Formula	Case	Functional	Substitution energy [eV]
A15 Ti3Ir	hafnium-for-titanium substitution, substituted fraction x = 1/24	PET-OMat-S (machine-learned potential)	0.3